Computed values

* HfTaInAl in P4mm: DFT (r2SCAN) phonon-limited resistivity at 300 K 17.0 μΩ cm
* Sr3FeNb2O9 in P-3m1: DFT (PBEsol) formation energy -2.75 eV/atom